Aurivillius-phase SrBi2Ta2O9 (Cmc21, no. 36), tin-for-bismuth substitution by G₀W₀@r²SCAN + r²SCAN relaxation energies (remark: the host's gap is unsure; not converged with the cell's size; not checked against measurements) => transition level above valence band (+1/-1) 2.49 eV
rutile TiO2 with 2 Al for Ti and 1 O vacancy in 16 formula units, lowest arrangement found, (101) film strained 50% of the way to the lattice of IrO2, space group P1 by GGA-PBEsol (remark: not checked against measurements; the rutile cell can't hold a distortion that may lower it; functionals give different space groups; for one orientation of the dopants) => strain energy relative to the stress-free cell 1.9 meV per formula unit, mean in-plane stress (positive if tensile) -1.2 GPa, strain imposed on the film's plane through the basal lattice constant (positive if tensile) -1.17 %, strain imposed on the film's plane through lattice constant c (positive if tensile) 3.78 %
bare α-Al2O3(0001), surface Al atom (bonded to 3 O, and to F of the adsorbate; 0.3 Å above the adsorbate-free surface's top heavy atom; one of 2 alike) beside the adsorbed product of the step MoF6 → MoF5* + F*, coverage 0.73 per nm² by PBEsol ΔSCF on r²SCAN+rVV10 geometries (remark: its lab check passed, but had no case like this; its calibration, in a metal, may not carry over; the product may have lower forms) => core-level Al 2p3/2 binding energy (from the vacuum level of the adsorbate-free surface, calibrated to one measured line) 78.97 eV
In-Ga-Zn oxide (amorphous, 10:1:1 metal atomic ratio), In atom (bonded to 6 O; 3.89 Å from the defect) at an O vacancy (charge +2; the missing O was bonded to 2 In and 1 Zn; nearest metals In at 2.1 Å, Zn at 2.2 Å, In at 2.6 Å, In at 3.3 Å and In at 3.4 Å) by r²SCAN (remark: such values missed their lab check, which had only other elements; a learned potential made the glass) => quadrupole coupling C_Q of ¹¹⁵In 229 MHz, field-gradient asymmetry η 0.28
the reaction MoBr4* → MoBr3* + Br* on Si-terminated tetragonal MoSi2(112) by harmonic transition-state theory on optB88-vdW//rev-vdW-DF2 (remark: the same calculation in rev-vdW-DF2 missed its lab check on barriers; it probably has a faster way to split) => log10 of the forward rate constant in s⁻¹ (200 °C) 12.2, log10 of the forward rate constant in s⁻¹ (300 °C) 12.2, log10 of the forward rate constant in s⁻¹ (400 °C) 12.3, log10 of the backward rate constant in s⁻¹ (300 °C, per site at unit coverages) -4.4, log10 of the reaction probability per collision from the gas (300 °C) 0.0
gas-phase formation of AlF2I and HF from AlF3 and HI by protonolysis by CCSD(T)//ωB97X-D3(BJ) => reaction enthalpy at 298 K 38.5 kJ/mol
indium gallium zinc oxide InGaZnO4 (P2/m, no. 10), nitrogen-for-oxygen substitution next to a missing oxygen atom, cations ordered, energetically most favourable configuration at each charge by r²SCAN (remark: its two charges lie on unlike sites or axes; one charge would lose its carrier to a band; not checked against measurements) => transition level above valence band (+1/-1) 1.90 eV, pressure coefficient of the transition level's height above the valence band (+1/-1) -24 meV/GPa, pressure coefficient of the transition level's depth below the conduction band (+1/-1) 44 meV/GPa
gas-phase reaction GeMe3(SiMe3) → GeMe3 + SiMe3 by a collision-limit estimate on PBE0-D3(BJ) (remark: not checked against measurements) => log10 of an upper bound on the high-pressure rate constant in s⁻¹ (200 °C) -14.2, log10 of an upper bound on the high-pressure rate constant in s⁻¹ (300 °C) -8.4, log10 of an upper bound on the high-pressure rate constant in s⁻¹ (400 °C) -4.2
F on O's site in amorphous In-Zn oxide (In:Zn = 1:5), at an O site originally bonded to Zn at 1.95 Å, Zn at 1.96 Å, Zn at 1.96 Å, Zn at 2.01 Å by HSE (remark: a learned potential made the glass; not checked against measurements; one site in one model; includes a lasting rearrangement of the glass) => transition level below conduction band (+1/-1) -1.35 eV
Sc-Ni-Ga compound ScNiGa2 (Cmcm, no. 63), r2SCAN-relaxed structure, a < c < b by r²SCAN => ballistic conductance per area (across the (001) plane) 0.391 ×10¹⁵ S/m², ballistic conductance per area (across the (100) plane) 0.579 ×10¹⁵ S/m², ballistic conductance per area (across the (010) plane) 0.400 ×10¹⁵ S/m², ballistic conductance per area (across the (110) plane) 0.563 ×10¹⁵ S/m², ballistic conductance per area (across the (101) plane) 0.545 ×10¹⁵ S/m², ballistic conductance per area (across the (011) plane) 0.437 ×10¹⁵ S/m²
cerium-doped tetragonal-phase ZrO2 (P42/nmc), doping level 6.25% of cation sites, in-plane cell vectors of the polar phase's (111) plane scaled by +3% biaxial strain, own orientation of lowest energy, one special quasi-random Zr30Ce2O64 cell by DFT-LDA (remark: not checked against measurements; the tetragonal cell is distorted, and is tetragonal only on average) => shortest edge of the pseudocubic cell 5.088 Å, middle edge of the pseudocubic cell 5.135 Å, longest edge of the pseudocubic cell 5.215 Å
gaseous ZnCl2(NMe3), name: dichloro(trimethylamine)zinc by PBE0-D3(BJ)//ωB97X-D3(BJ) (remark: not checked against measurements) => vertical ionization energy 9.74 eV, adiabatic ionization energy (the cation is in loosely held pieces) 8.33 eV, adiabatic electron affinity 0.48 eV, anion vertical detachment energy 1.65 eV
alpha-quartz SiO2 (P3221, no. 154), phosphorus-for-silicon substitution next to a missing oxygen atom, charge 0, spin 1/2, about C1 symmetry, nucleus: O with 1 Si at 1.62 Å and 1 P at 1.64 Å, 4.11 Å from the atom with the most spin by HSE => net p spin on the atom (in its PAW sphere) 0.068 electrons
F in place of one Co atom 3.8 Å below the Si-terminated CoSi2(111) surface, F relaxes off the site by BEEF-vdW on rescaled rev-vdW-DF2 geometries (remark: the same calculation in rev-vdW-DF2 missed its lab check on pure metals; the thin clean slab is slightly more stable with its upper planes slid) => substitution energy (F taken from gaseous HF minus ½ H2, Co returned to ferromagnetic solid Co) 2.78 eV
amorphous Zn2SiO4, reaction Zn-O + H2O → Zn-OH + H-O of one molecule with one Zn-O bond, at one 1.88 Å bond picked for a low transition state, with the attacked Zn bonded to 5 O, and the leaving O to 1 Si and 1 Zn at an angle of 145° to the bond by r²SCAN+rVV10 (remark: this method missed its lab check on reaction energies; a learned potential made the glass; other bonds change too; the search is unsure in glasses with a metal; the molecule falls apart with no barrier; includes a lasting rearrangement of the glass; includes a settling of the glass itself) => reaction energy (from the free gas and the empty glass, negative if favourable) -1.33 eV
Si2N2O (Cmc21), Fe on Si's site, charge -2, spin 2, about C1 symmetry, nucleus: N with 2 Si at 1.64 Å and 1 Fe at 1.98 Å, 1.98 Å from the atom with the most spin by HSE => principal ¹⁴N hyperfine value (smallest in size) 1.20 MHz, principal ¹⁴N hyperfine value (middle in size) 2.25 MHz, principal ¹⁴N hyperfine value (largest in size) 3.45 MHz, core-polarization part of the isotropic ¹⁴N hyperfine coupling -0.44 MHz